When tetragonal Ca2Au3InAl4 [P-4m2] is calculated with r2SCAN, the density of electronic states g(E) within roughly 0.4 eV on either side of the Fermi level is 0.376 states/eV per atom.

We ran r2SCAN on the point defect Ti_Sc (next to 4 Pt and 4 Rh) in tetragonal Sc3Rh2Pt [P4/mmm] (8.33% Ti-doped) (remark: doubtful: the k-mesh, or the interpolation on it, may be too coarse) and found that its cell parameter a is 3.183 Å and its c lattice constant is 9.945 Å.

We ran r2SCAN+SOC on the point defect v_Pd⁰ in orthorhombic PtPdSi [Pnma] (24-atom host supercell, chemical potentials taken from the elemental phases) (remark: doubtful: it includes the strain energy of another functional's geometry) and found that its E_f is 1.34 eV.

When tetragonal Zr8Si [I4/mmm] is calculated with r2SCAN, the density of electronic states g(E) within roughly 0.2 eV on either side of the Fermi level is 0.934 states/eV per atom.

When a neutral H interstitial in Sr2NiAuN [P4/mmm] (30-atom cell, from the pure elements) is calculated with r2SCAN+SOC, the E_f is 0.01 eV.

We ran r2SCAN on a (111) film of Mn3Sb (about 9 Å thick, with Fe for the outermost Mn) and found that its density of electronic states g(E) within roughly 0.2 eV on either side of the Fermi level is 0.976 states/eV per atom, its spin polarisation near the Fermi level is -29.85 % and its maximum local spin moment is 2.640 Bohr magnetons.

We ran r2SCAN on tetragonal BaNiAuP [P4/nmm] and found that its mean atomic volume is 21.7 A^3/atom.

When the point defect Bi_Mn in triclinic InMnF3 [P-1] (1 out of 6) is calculated with HSE06 (remark: not the ground state; doubtful: the run may have ended in a false, metastable or unconverged electronic or spin state), the calculated HOMO-LUMO gap is 0.367 eV and the total spin magnetic moment of the cell is 26 Bohr magnetons.